DFT results

| formula | symmetry | case | functional | remark | result |
|---|---|---|---|---|---|
| Mo vacancy next to an selenium vacancy in free-standing monolayer 2H-MoSe₂ | - | - | HSE06 | the spin is unsure; may be a broken-symmetry spin state; such sites, shapes and spins missed their lab check | total spin magnetization for charge state 0 0.0 μB |
| an isolated pair of neutral H and S atoms | - | lowest electronic state found, relative to the separate atoms | scalar-relativistic Hartree-Fock | not checked against measurements | potential energy of interaction with the atoms 0.6 Å apart 34.86 eV; potential energy of interaction with the atoms 0.7 Å apart 18.70 eV; potential energy of interaction with the atoms 0.8 Å apart 9.120 eV; potential energy of interaction with the atoms 0.9 Å apart 3.492 eV; potential energy of interaction with the atoms 1 Å apart 0.264 eV; potential energy of interaction with the atoms 1.1 Å apart -1.492 eV |
| low-density amorphous InGaZnO₄ (5.53 g/cm³) | - | O atom (bonded to 1 In, 2 Ga and 1 Zn; 3.73 Å from the defect) at interstitial H (charge -1; as a hydroxyl; nearest metals Zn at 2.4 Å, Zn at 2.5 Å, Zn at 2.6 Å, In at 3.3 Å and Ga at 3.4 Å) | LAK on r2SCAN geometries | such values missed their lab check; a learned potential made the glass; it may ionize in a larger cell; metals trap two of the electrons, and in HSE06 such forms are almost never as stable as charge +1; includes a lasting rearrangement of the glass | ¹⁷O quadrupole coupling constant (C_Q) 2.48 MHz |
| gaseous Sn(O)Me | - | name: methyloxotin | ωB97M-V//ωB97X-D3(BJ) | not checked against measurements; spin-contaminated | IE_v 8.87 eV |
| gaseous ZrH2F⁺ | - | singlet, cation of: fluorodihydridozirconium | ωB97X-D3(BJ) | - | zero-point vibrational energy (ZPVE) 0.370 eV |
| amorphous Ga-Zn-O with Ga:Zn = 2:1 | - | H atom (of a hydroxyl; nearest O at 1.010 and 1.61 Å; its O has Ga at 2.10 Å (which has 5 O), Ga at 2.10 Å (3 O), Ga at 2.13 Å (5 O)) at interstitial H (charge -1; as a hydroxyl; nearest metals Ga at 2.4 Å, Ga at 2.4 Å, Ga at 2.5 Å, Ga at 2.5 Å and Ga at 2.6 Å) | LAK on r2SCAN geometries | such values missed their lab check, which had only other elements; a learned potential made the glass; metals trap two of the electrons, and in HSE06 such forms are almost never as stable as charge +1 | ²H C_Q 0.164 MHz; η (EFG) 0.07 |
| O-covered Mo(110) (0.50 ML, threefold sites, 2×1) | - | Cl atom (bonded to 3 Mo of the surface) of reacted SiH2Cl2 (split into ClH2Si (on O) and Cl (on Mo)), adsorption density 0.89 nm⁻² | PBEsol ΔSCF on r2SCAN+rVV10 geometries | not checked against measurements; other products may be lower | Cl 2p3/2 core-level shift (CLS) from Cl bound to Si in gas-phase SiH₂Cl₂ after conversion to the vacuum scale by adding the adsorbate-free surface's work function -2.13 eV |
| α-cristobalite SiO₂(101) surface with 4.9 single silanol groups per nm² | - | C atom (bonded to 3 H and C; 1.6 Å above the adsorbate-free surface's top heavy atom; one of 2 alike) of intact adsorbed GaEt3, adsorption density 0.61 nm⁻² | PBEsol ΔSCF on r2SCAN+rVV10 geometries | not checked against measurements | C 1s core-level shift with respect to C bound to 3 H and one C in gas-phase triethylgallium -0.98 eV |
| Ga₂O₃ | C2/m | [010](001) slip, cut between planes with d = 0.72 Å, axes chosen so that a > c > b | HSE06 on r2SCAN geometries | not checked against measurements | unstable SFE with out-of-plane relaxation only 521 mJ/m² |
| bare NiSi(010), in the setting Pnma, whose b is the shortest axis | - | surface Si atom (bonded to 4 Ni, and to C of the adsorbate; 0.2 Å above the adsorbate-free surface's top heavy atom) beside reacted CF2 (split into CF (on Ni and Si) and F (on Si)), coverage 0.89 per nm² | r2SCAN+rVV10 | the thin slab distorts; the surface is metastable, as it has a lower form; other products may be lower | Si-Ni bond length (min) 2.25 Å; largest bonded Si–Ni distance 2.55 Å; length of the Si-C bond to the adsorbed species 1.87 Å |
| aqueous oxidation of the Ge-Ge bond of GeH2(GeH3)-GeH3 (a cluster model of germanium) by H2O2 with HCl | - | concerted oxidation pathway, 3 extra explicit waters, 1 mol L⁻¹ pre-associated etchant | LC-ωPBE-D3(BJ)/SMD//B3LYP-D4 | this method missed its lab check | Gibbs energy change ΔG for forming the prereaction complex from the separated reactants at 25 °C 24.8 kJ/mol; Gibbs energy of the transition state relative to the separated reactants (2 Ge-O bonds form, Ge-Ge breaks, O-O breaks and H transfer, 25 °C) 182.1 kJ/mol; Gibbs free energy change from the separated reactants to the product complex at 25 °C -336.5 kJ/mol |
| rutile SnO₂ | P4₂/mnm | Pd replacing Sn, in the q = 0 charge state | r2SCAN | such values missed their lab check, which had only other elements | mean initial-state Sn 3d binding energy shift of 2 atoms at 3.2 Å from the defect centre, relative to the pristine crystal -0.04 eV; mean initial-state Sn 3d binding energy shift of 3 atoms at 3.7 Å from the defect centre, relative to the pristine crystal 0.00 eV |
| zinc-blende GeSi | F4̄3m | Be replacing Si, Δμ_i = 0 for all elements, relative to the elemental phases | HSE06 | not checked against measurements | formation energy with the Fermi level at midgap 1.04 eV; stable charge state q at midgap E_F -2 e; formation energy at the VBM for charge state -1 1.70 eV; formation energy at the VBM for charge state -2 2.14 eV |
| amorphous HfO₂ with 6.7 OH groups/nm² | - | Hf atom (bonded to 4 F, and to 3 O of the surface) of intact adsorbed HfF4, adsorption density 0.84 nm⁻² | HSE06 ΔSCF on r2SCAN+rVV10 geometries | its lab check passed, but had no case like this; one small patch, and a learned potential made the glass; less sure for a transition metal in a compound | Hf 4f7/2 chemical shift referenced to the substrate's own Hf 4f7/2 line 1.51 eV |
| Gd-doped tetragonal (P42/nmc) ZrO₂ with Gd on 6.25% of cation sites and compensating vacancies on 1.56% of O sites | - | epitaxially strained to the (001) plane of the polar phase at +3% biaxial strain, in its own lowest-energy orientation, single Zr₃₀Gd₂O₆₃ SQS | PBEsol | the same calculation in r2SCAN+rVV10 missed its lab check; the tetragonal cell is distorted, and is tetragonal only on average | energy difference from the polar Pca2_1 film, E − E_film(Pca2_1) -16.6 meV per formula unit |
| amorphous Ga-Zn oxide (Ga:Zn = 1:2) | - | O atom (bonded to 1 Ga and 3 Zn; 3.95 Å from the defect) at interstitial H (charge -1; as H on metal; nearest metals Zn at 1.6 Å, Zn at 1.8 Å, Ga at 2.8 Å, Ga at 2.9 Å and Ga at 3.1 Å) | HSE06 on r2SCAN geometries | such values missed their lab check; a learned potential made the glass; usually not the lowest form at this charge | ¹⁷O quadrupole coupling constant (C_Q) -3.00 MHz |